Calculated properties

- Al3Sc (No. 221), F bound to the Al vacancy: r2SCAN+rVV10 on rescaled r2SCAN geometries (remark: not checked against measurements) log10 of the vacancies per host atom needed to trap half of the F (100 °C) -17.2, log10 of the vacancies per host atom needed to trap half of the F (400 °C) -9.8, log10 of the vacancies per host atom needed to trap half of the F (800 °C) -6.3
- gas-phase reaction HfCl3(NEt2) → HfCl2(NEt2) + Cl: CCSD(T)//PBE0-D3(BJ) (remark: not checked against measurements) bond dissociation enthalpy at 298 K 512.5 kJ/mol
- gaseous OH, name: hydroxyl radical: ωB97M-V without VV10//ωB97X-D3(BJ) (remark: not checked against measurements) mean static electronic polarizability 1.08 Å³
- gas-phase dissociative electron attachment e⁻ + TeH(vinyl) → Te(vinyl) + H⁻: B2GP-PLYP-D3(BJ)//ωB97X-D3(BJ) (remark: not checked against measurements) thermochemical threshold energy at 0 K 2.07 eV
- NiCl adsorbed on the mixed aluminum/nickel-terminated (110) face of NiAl already covered with 6.4 CH species per square nanometer, simulation cell of 0.94 nm² in the surface plane: r2SCAN+rVV10//rev-vdW-DF2 (remark: the same calculation in rev-vdW-DF2 missed its lab check on clean surfaces; the surface itself rearranges; the layer rearranges into a lower form than its reference) formation energy (against Ni(s), HCl(g) and H2(g)) -0.58 eV, change in adsorption energy from the clean surface (positive if weaker) -0.19 eV
- 4H-SiC, Vac_{Si}–Vac_{Si}, at the h site of Si and the k site of Si, spin moment 6 μB in charge state -2 and 5 μB in charge state -3, metastable in charge states -2 and -3: HISS (remark: the same atoms are lower as another defect; the pair isn't bound at some charges; such barriers missed their lab check, and real ones can be far lower) Marcus capture barrier (electron capture at charge -2) 0.05 eV
- gas-phase reaction SeHBr → Se + HBr: PBE0-D3(BJ) (remark: not checked against measurements; the products need a change of spin) activation enthalpy at 298 K (one step) 201.2 kJ/mol, activation entropy at 298 K and 1 bar (one step) 6 J/(mol K)
- C4H5NO4²⁻ coordination to aqueous [Cu(H2O)4]⁺ forming [Cu(C4H5NO4)(H2O)]⁻ with loss of 3 H2O, ligand, in any protonation state: iminodiacetate: r2SCAN-D4/SMD//B3LYP-D4 with 12 explicit outer waters (remark: the same calculation in ωB97M-V/SMD missed its lab check; the method's mean absolute error on like measurements is 1.9 log units; a structure keeps a stray imaginary mode) log10 of the binding constant at 25 °C 8.2
- gaseous In(iPr-guan)3, from the crystal with space group P-1, 2 formula units per primitive cell: rev-vdW-DF2 dipole moment 0.03 D, lowest harmonic wavenumber 36 cm-1, mean In-N bond length 2.292 Å
- Cl_O in amorphous In-Zn oxide (In:Zn = 1:1), charge -1, as a chloride ion, with two electrons trapped near it, with Cl bonded to In at 2.51 Å, In at 2.56 Å, In at 2.72 Å: DFT-r2SCAN (remark: a learned potential made the glass; in a larger cell the conduction band may take its electrons) highest harmonic wavenumber of the defect's atoms, with the host held 289 cm-1, Bader charge of that Cl -0.66 e
- interstitial O in a stack of amorphous SiO2 between Pt(111) electrodes, 3.9 Å inside the electrode from interface 1, 9.9×10¹³ per cm²: LAK (remark: one site in one model; run without spin) Bader charge of the O atom -0.87 e
- Ru self-diffusion along the (11-21)[1-100] symmetric tilt grain boundary in hcp Ru: DFT-r2SCAN (remark: this method missed its lab check) formation energy of the Ru vacancy 1.93 eV, formation energy of the Ru self-interstitial 6.22 eV